Crystal & Space group & System & Functional & Remark & Result \\
\hline
NpAu2Ge2 & Fmmm & - & r²SCAN & not the ground state & DOS within ~0.4 eV of EF 0.327 states/eV per atom; spin polarisation near the Fermi level 20.56 %; max. atomic spin moment ms 3.904 μ_B \\
Sc3C2 & P-3m1 & N substituting for C, 1 in 14 & HSE06 & - & DOS within ~0.4 eV of EF 0.257 states/eV per atom \\
Sc2AsSb & P4/mmm, tetragonal & - & GGA-PBEsol & - & DOS within ~0.4 eV of EF 0.173 states/eV per atom \\
Hf2Se3Te & P3m1, trigonal & neutral missing Hf atom (site 3 of 4), periodic cell with 36 atoms & vdW-DF-C09 & - & DOS within ~0.4 eV of EF 0.138 states/eV per atom \\
barium silicide & C2/m, monoclinic & Ge atom occupying a Si lattice site (site 2 of 2), on 1 of 16 sublattice sites & HSE06 & doubtful: the average over energy may be far from the value at the Fermi level itself, and can even change the other way & DOS within ~0.4 eV of EF 0.302 states/eV per atom \\
LaBaO & P4/nmm, tetragonal & - & HISS & doubtful: it relaxed to a cell whose proportions differ from the given one's by over 8% & DOS within ~0.4 eV of EF 0.864 states/eV per atom \\
YZrCo2 & P4/mmm & Ca substituting for Y, 1 in 8 & WC & - & DOS within ~0.4 eV of EF 0.725 states/eV per atom; spin polarisation near the Fermi level 1.57 %; M_tot per cell 8.896 μ_B; max. atomic spin moment ms 0.830 μ_B \\
Pt4ScCa2Si3 & C222, orthorhombic & - & MS0 & doubtful: the average over energy may be far from the value at the Fermi level itself, and can even change the other way & DOS within ~0.4 eV of EF 0.524 states/eV per atom \\
InAgPt6 & P4/mmm, tetragonal & - & mBEEF & - & DOS within ~0.4 eV of EF 0.795 states/eV per atom \\
ZrCo3Ni3Ge6 & P31m & - & GGA-PBEsol & - & DOS within ~0.4 eV of EF 0.685 states/eV per atom \\
Ba2In5Ga3 & C222 & Al substituting for In (site 2 of 4), 1 in 15 & r²SCAN & - & DOS within ~0.4 eV of EF 0.267 states/eV per atom \\
Ba2Ir2BSn2 & C2/m & Pb substituting for Sn, 1 in 8 & r²SCAN+rVV10 & - & DOS within ~0.4 eV of EF 0.393 states/eV per atom \\
CaCu3Se3 & R-3 & Pb substituting for Ca, 1 in 4 & r²SCAN+rVV10 & - & DOS within ~0.4 eV of EF 0.588 states/eV per atom \\
CoUBa2O6 & Fm-3m, cubic & Nb atom occupying a U lattice site, on 1 of 4 sublattice sites & GGA-PBEsol & doubtful & DOS within ~0.4 eV of EF 0.449 states/eV per atom; spin polarisation near the Fermi level -66.29 % \\
pentaniobium trisilicide & Fmmm, orthorhombic & Ta atom occupying a Nb lattice site (11-fold site), on 1 of 20 sublattice sites & HSE06 & - & DOS within ~0.4 eV of EF 0.325 states/eV per atom \\
Ta2CaBaO6 & P4/mmm, tetragonal & neutral missing O atom (2-fold site), periodic cell with 30 atoms & vdW-DF3-opt1 & - & DOS within ~0.4 eV of EF 0.249 states/eV per atom \\